Calculations on O on N's site next to S on N's site in wurtzite AlN (P63mc) (charge +1, spin 1/2, about C1 symmetry, nucleus: N with 4 Al at 1.86 to 1.90 Å, 1.86 Å from the atom with the most spin) with HSE (remark: this charge is never the stable one) yield a ¹⁴N HFC principal value A<sub>ii</sub> (lowest in magnitude) of 25.2 MHz, a ¹⁴N principal hyperfine coupling constant (middle by magnitude) of 25.4 MHz, a principal ¹⁴N hyperfine coupling constant of largest magnitude of 32.6 MHz and a core spin-polarisation contribution to the ¹⁴N Fermi contact term of -1.81 MHz. Calculations on a Mg–P defect pair (Mg<sub>Ga</sub>–P<sub>N</sub>) in wurtzite GaN (#186) (charge 0, spin 1/2, about C3v symmetry, nucleus: N with 3 Ga at 1.91 to 1.93 Å and 1 Mg at 1.99 Å, 3.28 Å from the atom with the most spin, mean of 3 alike) with HSE yield a ¹⁴N HFC principal value A<sub>ii</sub> (lowest in magnitude) of 2.74 MHz, a ¹⁴N principal hyperfine coupling constant (middle by magnitude) of 2.76 MHz, a principal ¹⁴N hyperfine coupling constant of largest magnitude of 12.6 MHz and a core spin-polarisation contribution to the ¹⁴N Fermi contact term of -3.24 MHz.